Simulation summary

With r2SCAN with HSE06 band edges, we obtain for the N_{S} defect in orthorhombic S3 Sr2 Zn1 in Pnma (site 4c at 0.01 0.25 0.4, in the growth that favours it most) a defect formation energy with E_F halfway between the VBM and CBM of 2.68 eV.